When Li5CrCl8 (space group Cmmm) is calculated with r2SCAN+U, the valence-band effective DOS at 300 K is 2e+20 cm⁻³, the energy separation to the next valence band of the same spin is 0.07 eV and the energy distance to the opposite-spin VBM is 0.21 eV.

We ran HSE on Bi4CoFe3O12 (space group P1, no. 1) and found that its bandgap calculated with spin–orbit coupling (SOC) is 2.90 eV.